Computed values

crystal & symmetry & method & result \\
\hline
PdRuTi$_6$ & Pm$\bar{3}$, #200 & MS-PBEl & theoretical bandgap energy 0.00 eV \\
HfBi$_2$CaO$_6$ & P$\bar{6}$m2, #187 & HSE06 & theoretical lowest direct bandgap 1.699 eV \\
Hf$_3$Br$_2$Cl$_4$ & P3m1, #156 & r²SCAN+rVV10 & theoretical lowest direct bandgap 1.693 eV \\
divanadium pentoxide & P$\bar{1}$, #2 & LDA & hole eff. mass (directional harmonic avg.) 2.400 m0 \\